Calculated properties

At the DFT (PBEsol) level, tetragonal P42/nmc HfO2 with Sn substituting 6.25% of the cations (Hf30Sn2O64 SQS supercell, one configuration, matched to the polar phase's (001) plane at 0% biaxial strain, own lowest-energy orientation) (remark: not checked against measurements; the tetragonal cell is distorted, and is tetragonal only on average) shows a shortest axis of the pseudocubic unit cell of 5.017 angstrom, a length of the middle pseudocubic axis of 5.081 angstrom and a longest pseudocubic axis of 5.234 angstrom.